Crystal  Symmetry  Method  Remark  Result
V6NiSi  No. 200  PW91  doubtful: it includes the strain energy of another functional's geometry  formation energy -0.3 eV/atom
SnGe  P63mc  LDA  -  volume 27 Å³/atom